B2 AuMg; DFT (PBEsol) (remark: doubtful); average Fermi velocity 13.05 10⁵ m/s